First-principles data

* HfZrO4 (P-1), interstitial Cu, an ordered alloy: HSE06 hybrid DFT nearest-neighbor Cu-O distance (charge state +3) 1.80 Å, nearest-neighbor Cu-O distance (charge state +2) 1.90 Å, nearest-neighbor Cu-O distance (charge state +1) 1.90 Å, nearest-neighbor Cu-O distance (charge state -1) 1.95 Å
* alpha-tellurium(IV) oxide (#92), interstitial copper: DD-RSH-CAM nearest-neighbor Cu-O distance (charge state +3) 1.85 Å, nearest-neighbor Cu-O distance (charge state +2) 1.86 Å, nearest-neighbor Cu-O distance (charge state +1) 2.07 Å, nearest-neighbor Cu-O distance (charge state -1) 2.04 Å
* Pb2ZrTiO6 (lead zirconate titanate 50/50) (#160), copper dopant on a zirconium site: r2SCAN meta-GGA (remark: this charge state isn't settled) nearest-neighbor Cu-O distance (charge state -3) 1.81 Å, copper displacement from the lattice site in the -3 charge state 1.09 Å
* rutile tin(IV) oxide (#136), interstitial copper: DD-RSH-CAM (remark: this charge state isn't settled) nearest-neighbor Cu-O distance (charge state +3) 1.84 Å, nearest-neighbor Cu-O distance (charge state +2) 1.84 Å
* α-gallium sesquioxide (#167), copper dopant on a gallium site: HSE06 hybrid DFT nearest-neighbor Cu-O distance (charge state -1) 1.96 Å, copper displacement from the lattice site in the -1 charge state 0.04 Å, nearest-neighbor Cu-O distance (charge state -2) 1.95 Å, copper displacement from the lattice site in the -2 charge state 0.58 Å
* α-quartz germanium(IV) oxide, interstitial copper: HSE06 hybrid DFT nearest-neighbor Cu-O distance (charge state +2) 1.91 Å, nearest-neighbor Cu-O distance (charge state +1) 1.89 Å, nearest-neighbor Cu-O distance (charge state 0) 1.90 Å
* cubic strontium titanium trioxide (#221), copper dopant on a titanium site: DD-RSH-CAM (remark: this charge state isn't settled) nearest-neighbor Cu-O distance (charge state +1) 1.91 Å, copper displacement from the lattice site in the +1 charge state 0.01 Å, nearest-neighbor Cu-O distance (charge state 0) 1.92 Å, copper displacement from the lattice site in the 0 charge state 0.08 Å, nearest-neighbor Cu-O distance (charge state -1) 1.97 Å, copper displacement from the lattice site in the -1 charge state 0.00 Å